| Formula | Space group | Case | Method | Remark | Result |
|---|---|---|---|---|---|
| m-zirconium dioxide | - | substitutional Nb on the Zr site, charge 0, spin 1/2, about C1 symmetry, nucleus: O with 2 Zr at 2.07 to 2.08 Å and 1 Nb at 2.08 Å, 2.08 Å from the atom with the most spin | DD-PBE0 on HSE06 geometries | the sign means little, as η is near 1 | e²qQ/h for ¹⁷O 1.05 MHz |
| gas-phase addition MoO2Cl2 + SiCl(CH3)3 → MoO(Si(CH3)3(O))Cl3 | - | - | transition-state theory with Eckart tunneling on PW6B95-D3(BJ)//ωB97X-D3(BJ) | not checked against measurements; may be far slower at low pressure | log10 of the high-pressure-limit rate constant (cm³ molecule⁻¹ s⁻¹) at 100 °C -26.9; log10 of the high-pressure-limit rate constant (cm³ molecule⁻¹ s⁻¹) at 200 °C -24.5; log10 of the high-pressure-limit rate constant (cm³ molecule⁻¹ s⁻¹) at 300 °C -23.0; log10 of the high-pressure-limit rate constant (cm³ molecule⁻¹ s⁻¹) at 400 °C -21.8 |
| In on one N site 4.8 Å below the N-terminated ε-TaN(10-11) surface | - | - | BEEF-vdW on rescaled rev-vdW-DF2 geometries | the same calculation in rev-vdW-DF2 missed its lab check on pure metals; metastable, as a structure with a displaced host atom lies over 1 eV lower | E_subst(In_N), chemical potentials μ_In = μ(InH3, gas) − 3/2 μ(H2) and μ_N = μ(NH3, gas) − 3/2 μ(H2) 8.65 eV |
| hydroxyl-covered (0001) face of alpha-Al2O3 with 15.3 bridged OH groups/nm² | - | band of the symmetric Hf-O stretch of OH bonded to Hf (mixed with the bend of OH bonded to Hf; antisymmetric Al-O stretch of OH bonded to two Al; one mode per cell) at the reacting site after the step O-H* + O-Hf(OH)3* → (O)2Hf(OH)2* + H2O (earlier: HfCl4 binds at O-H and loses Cl as HCl, then H2O replaces the grafted group's Cl with OH, releasing HCl (three times)), 1.4 nm² cell | rev-vdW-DF2 | not checked against measurements; the product may have lower forms; less sure, as it couples to atoms that were held | integrated IR absorption intensity per cell, polarised along the surface normal 140 km/mol |
| an O vacancy with added 2 H near the interface of amorphous ZrO2 on amorphous Al2O3 | - | 0.1 Å into the amorphous Al2O3 from interface 1 | HSE06 | one site in one model; not checked against measurements | energy gained by binding 2 separate interstitial H atoms from 4.7 Å into a-Al2O3 (positive if bound), E_F at the bottom of the a-ZrO2 conduction band -0.04 eV |
| NbH4F···AlH2F product complex formed by gas-phase ligand exchange between NbH3F2 and AlH3 | - | singlet | PW6B95-D3(BJ)//ωB97X-D3(BJ) | not checked against measurements | enthalpy at 298 K with respect to the infinitely separated reactants -146.2 kJ mol⁻¹ |
| (101) face of α-cristobalite (SiO2) bearing 4.9 single silanols (≡Si–OH) per square nanometre | - | reaction O-Sn(OMe)3* + NH3 → O-Sn(NH2)(OMe)2* + MeOH (co-reactant's ligand exchange; following O-H* + Sn(OMe)4 → O-Sn(OMe)3* + MeOH; the grafted Sn is bonded to one O and one OH of the surface), 1.63 nm² cell | r²SCAN+rVV10 | - | equilibrium length of the product's newly created Sn-N bond 2.01 Å; equilibrium length of the product's newly created H-O bond 0.99 Å |
| zinc-blende gallium(III) arsenide | F-43m, no. 216 | vacancy–C defect pair (V(Ga)–C(As)), net spin 2 μB at charge -2 and 1 μB at charge -3 | DD-r²SCAN | the pair isn't bound at some charges; such values missed their lab check | spectral width of the emission at T = 0 K (e⁻ capture, initial q = -2) 0.14 eV; emission FWHM at 0 K for hole capture in charge state -3 0.08 eV |
| OsAl | Pm-3m, no. 221 | In diffusion by exchange with a vacancy, on Al's site, paired with a vacancy of Al, rich limits set by the pure elements or spontaneous vacancies, ignoring other compounds | PBEsol on r²SCAN geometries | the same calculation in r2SCAN missed its lab check; an upper bound; diffusion in real samples may be far faster | activation energy for diffusion including vacancy formation in the osmium-rich limit 5.91 eV; activation energy for diffusion including vacancy formation in the aluminum-rich limit 6.62 eV |
| a-In–Ga–Zn–O with cation ratio In:Ga:Zn = 5:1:3 | - | In atom (neighbours O at 2.01, 2.09, 2.13, 2.14 and 2.32 Å; nearest metal In at 3.13 Å; 2.61 Å from the defect) at interstitial H (charge +1; as a hydroxyl; nearest metals Zn at 2.6 Å, In at 2.6 Å, In at 2.7 Å, In at 2.7 Å and In at 2.8 Å) | HSE06 on r²SCAN geometries | such values missed their lab check, which had only other elements; a learned potential made the glass | C_Q (e²qQ/h) of ¹¹⁵In 255 MHz; electric field gradient asymmetry parameter 0.89 |
| the gas-phase ion-pair formation e⁻ + WF6(thf) → WF5(thf)⁺ + F⁻ + e⁻ | - | thf: tetrahydrofuran | B2GP-PLYP-D3(BJ)//ωB97X-D3(BJ) | not checked against measurements | E_th (thermochemical, 0 K) 7.94 eV |
| 4H-silicon carbide | - | Ga–Be defect pair (Ga(Si)–Be(Si)), in its lowest form at each charge | HSE06 | the spin is unsure; it may have changed its form; not checked against measurements | E_form(ε_biax = -2%) − E_form(ε_biax = 0), (001) plane, q = -1, E_F = E_V -90 meV |
| monoclinic hafnia | P21/c, no. 14 | Sc–C defect pair (Sc(Hf)–C(O)), charge +1, spin 1, on the O site with 3 Hf at a mean 2.08 Å, about C1 symmetry, nucleus: Hf with 7 O at 2.03 to 2.32 Å, 3.16 Å from the atom with the most spin | DD-PBE0 on HSE06 geometries | the ground state is unsure | net unpaired spin inside the atomic Voronoi polyhedron 0.021 electrons |
| galena (lead(II) sulfide) | Fm-3m, no. 225 | substitutional Be on the Pb site | r²SCAN+rVV10 with HSE06 band edges | this method missed its lab check | only stable charge state 0.00 e |
| platinum dialuminide (PtAl2) | Fm-3m, no. 225 | fluorite-type structure, under a constant hydrostatic pressure of 8 GPa, in tension along [100], other stresses relaxed, stress and strain counted from the hydrostatic state | r²SCAN | - | minimum phonon frequency over q-points commensurate with a small supercell at a tensile strain of 7.5% (excluding acoustic modes at Γ, imaginary given as negative) 1.31 THz |
| SiO2 on Si(001) (model 4) | - | O atom (bonded to 2 Si at 1.63 to 1.64 Å with an angle of 130°; 2.0 Å from the defect's centre; 2.4 Å into the amorphous SiO2 from the interface) at a Si dangling bond (backed by three O) with added F (charge 0; 4.0 Å into the amorphous SiO2 from the interface) in a stack | r²SCAN ΔSCF on HSE06 geometries | atoms' shifts narrowly missed their lab check; one small model of the interface | change in the same atom's O 1s binding energy on introducing the defect 0.29 eV |
| Si | Fd-3m | Mn on Si's site at the Lomer edge dislocation, Burgers vector 1/2⟨110⟩, line along ⟨110⟩, glide plane (001), core structure: 5/7 ring, one defect per 15.4 Å of line | HSE06 on r²SCAN geometries | the same calculation in r2SCAN missed its lab check; may be much too strong, as the cell's other dislocations add to the shear; the crystal between the cell's cores is strongly sheared | defect–dislocation interaction energy, attraction counted as positive, Fermi energy 0.23 eV above the valence band edge 1.24 eV; defect–dislocation interaction energy, attraction counted as positive, Fermi energy 0.93 eV above the valence band edge 1.79 eV |
| Si2N2O | Cmc21 | C on N's site next to a vacancy of N, charge +2, atom: Si with 1 O at 1.60 Å, 1 N at 1.68 Å and 1 C at 1.70 Å, 1.7 Å from the defect | HSE06 ΔSCF on r²SCAN geometries | such values missed their lab check; the frozen core may make Si's shifts 10 to 20% too large | ΔBE(Si 2p) vs. defect-free bulk 0.66 eV |
| aqueous cleavage of the Si-O bond of Si(CH3)(OH)2-OSi(OH)3 (a cluster model of a low-k organosilicate) by HO2⁻ with its O-O bond intact | - | 3 further explicit waters, etchant at 1 mol/L, associative path | ωB97M-V/C-PCM//B3LYP-D4 | this method missed its lab check; the change with temperature is unreliable | log10 k (Eyring, per bond, k in s⁻¹, 80 °C, 1 M etchant) 2.0 |
| Si(NH2)2(OH)-NHSiH3 + H3PO4 reaction in water (Si–N bond breaking, silicon nitride cluster model) | - | 1 further explicit water, etchant at 1 mol/L, associative path | PBE0-D3(BJ)/SMD//B3LYP-D4 | this method missed its lab check; the vibrations don't confirm a saddle | Gibbs free energy difference ΔG at 25 °C of transition state 1 (Si-O formation accompanied by H transfer) with respect to the sum of the isolated reactants -3.0 kJ mol⁻¹ |
| a single S adatom on Zn(0001) | - | - | PBEsol | the same calculation in r2SCAN+rVV10 missed its lab check on barriers | lowest hopping diffusion barrier 0.351 eV |
| a-InGaO (In:Ga = 1:5) | - | Ga atom (bonded to 4 O; 2.66 Å from the defect) at an O vacancy holding one H (charge +1; as H on metal; the missing O was bonded to 4 Ga; nearest metals Ga at 1.9 Å, Ga at 2.1 Å, Ga at 2.5 Å, Ga at 2.7 Å and Ga at 3.0 Å) | LAK on r²SCAN geometries | such values missed their lab check; a learned potential made the glass; the structure isn't a minimum in HSE06; includes a lasting rearrangement of the glass | quadrupole interaction constant C_Q of the ⁷¹Ga nucleus -12.9 MHz |
| solid Ga2(NEt2)2(tBu)2Cl2 | - | molecular crystal, space group P-1, 1 formula unit per primitive cell | rev-vdW-DF2 | this method missed its lab check on differences between like compounds; melting and decomposition are ignored; this method overstates metal-organics' vapor pressures, on average over tenfold; a very soft mode may overstate the entropy and pressure; this functional's sublimation energies depend on the pseudopotentials | log10(p_vap/Pa) at 150 °C 0.5 |
| one Cl atom replacing one O atom in amorphous In-Zn oxide (In:Zn atomic ratio 1:3) | - | charge +1, as a chloride ion, with Cl bonded to Zn at 2.30 Å, In at 2.60 Å, In at 2.62 Å, Zn at 2.77 Å | r²SCAN | a learned potential made the glass | highest harmonic wavenumber of the defect with the host atoms frozen 305 cm⁻¹; q_Bader of that Cl -0.66 e |
| added carbon atom in amorphous Ir45Ta55 | - | in one cell, at the most stable site, with nearby atoms Ta 2.09, Ta 2.11, Ta 2.16, Ta 2.20, Ta 2.27, Ta 2.34 Å away, without zero-point energy | PBEsol on rescaled r²SCAN geometries | not checked against measurements; a learned potential made the glass | lowest-energy-site solution energy per atom vs. diamond -0.86 eV |
| otherwise clean AlN(10-10) surface | - | reaction H2(g) + Cl* → H* + HCl(g) (exchange with a surface group; the molecule's H atom bonds to the surface group's Cl atom, and the rest of the molecule stays on the surface) at a surface Al atom, a neighbouring N bears H, 1.23 nm² cell | rev-vdW-DF2//r²SCAN+rVV10 | not checked against measurements; no saddle was found | barrier height referenced to the adsorbed state 2.55 eV |
| reaction [La(H3SiO4)(H2O)7]²⁺ ⇌ [La(H3SiO4)(OH)(H2O)6]⁺ + H⁺ in aqueous solution | - | ligand, in any protonation state: silicate | LC-ωPBE-D3(BJ)/SMD//B3LYP-D4 with no outer waters and a literature proton hydration energy | the same calculation in ωB97M-V/SMD missed its lab check; the method's mean absolute error on like measurements is 4.1 log units | dissociation constant (pKa, 25 °C) 12.4 |
| intermediate in the aqueous cleavage of the Si-Si bond of Si(OH)3-SiH2BH3⁻ (a cluster model of boron-doped silicon) by water | - | 3 further explicit waters, in pure water, associative path; at this point: adduct | B3LYP-D4/C-PCM | - | silicon–silicon separation along the bond to the leaving group 2.370 Å |
| bare zinc-blende ZnS(110) | - | etch step CHF3(g) → CHF2 (on 1 S) + F (on 1 Zn) (CHF3 breaking its C-F bond), 1.22 nm² cell | r²SCAN+rVV10 | - | r(F-C) at the TS, bond broken 2.03 Å; ν_imag of the transition state (lower bound) 448 cm⁻¹ |
| pseudomorphic Ni on bare cubic TaN(100) | - | - | r²SCAN+rVV10 | this method missed its lab check on wetting; depends on the slab's thickness, as the crystal is unstable; includes a change of the substrate itself; a soft, vacancy-free slab, unlike the real crystal | film growth energy per atom for ML 1 with unstrained bulk metal as the reference (negative sign = wetting) 0.63 eV; formation energy per atom of monolayer 2 relative to the unstrained bulk metal -0.08 eV; change in surface energy on adding the first monolayer, relative to the bulk metal 1.05 J/m^2 |
| (CH3)3CNH2(ads) → CH3C(CH2)(CH3)NH2(ads) + H(ads) on Mo(110) at a CH2CHCHCH2 precoverage of 1.8 nm⁻² | - | 1.12 nm² cell | harmonic transition-state theory on RPBE//rev-vdW-DF2 | the layer has a lower arrangement that the search missed; any barrier to entering the layer is left out; may be too fast, as any rise to the separated fragments isn't counted | common logarithm of the reaction probability per surface collision from the gas phase at 300 °C, layer blocking not included -12.3 |
| A-lanthana | - | vacancy–Al defect pair (V(O)–Al(La)), charge -1, spin 1/2, on the O site with 4 La at a mean 2.39 Å, about Cs symmetry, nucleus: La with 7 O at 2.37 to 2.81 Å, 3.91 Å from the atom with the most spin | HSE06 | - | net unpaired spin inside the atomic Voronoi polyhedron 0.038 electrons; integrated p spin density inside the atomic PAW sphere 0.001 electrons; d-orbital spin population in the atom's PAW sphere 0.015 electrons; f-orbital spin population in the atom's PAW sphere 0.005 electrons |